Computed values

## Ti5V3C2N2 in Cm, (010) surface, 3.4 Å film
r2SCAN+rVV10 results
remark: doubtful: the cells may be in different spin or electronic states, so their differences needn't come from the stated change
surface energy: 2.78 J/m2

## NaGdSe2 in R-3m, (11-20) surface, 8.3 Å film
optPBE-vdW results
remark: doubtful: it includes the strain energy of another functional's geometry
surface energy: 0.80 J/m2

## Nb₃B₄(0 1 0) surface in Immm, slab thickness = 8.2 Å
DFT-HSE06 results
remark: doubtful: it includes the strain energy of another functional's geometry
surface energy: 4.06 J/m2

## Pt₄Sr₃Ge₂(1 1 0) surface in C2/m, slab thickness = 7.9 Å
HSEsol results
remark: doubtful: it includes the strain energy of another functional's geometry
surface energy: 1.02 J/m2

## Ga₂Au₈Sb(1 1 0) surface in C2/m, slab thickness = 7.5 Å
PET-OMAD-S (machine-learned potential) results
remark: doubtful: the cells may differ in a second way, such as a distortion that only some of them made, so their differences needn't come from the stated change
surface energy: 0.75 J/m2

## NaO₂Cl(1 0 0) surface in C2/c, slab thickness = 14.5 Å
HSE12 results
remark: doubtful: it includes the strain energy of another functional's geometry
surface energy: 0.15 J/m2

## MnAuCs₂Br₆(1 0 0) surface in I4/mmm, slab thickness = 15.4 Å
DFT-PBEsol results
surface energy: 0.12 J/m2

## Ru₅Zr₄Sc(1 1 0) surface in P4/mmm, slab thickness = 9.1 Å
vdW-DF-cx results
remark: doubtful: it includes the strain energy of another functional's geometry
surface energy: 2.64 J/m2

## Al₄Pd₅Ta(1 1 0) surface in P4/mmm, slab thickness = 8.4 Å
DFT-r2SCAN results
surface energy: 1.51 J/m2

## FeRu₃Sc₄(1 0 0) surface in I4/mmm, slab thickness = 6.7 Å
MACE-MPA-0 (machine-learned potential) results
surface energy: 1.75 J/m2

## Ag3Al in C2/m, (100) surface, 6.0 Å film
EAM (force field) results
surface energy: 0.99 J/m2

## Ta₂La₂O₅Se₂(1 0 1) surface in I4/mmm, slab thickness = 8.0 Å
MACE-MPA-0 (machine-learned potential) results
surface energy: 0.61 J/m2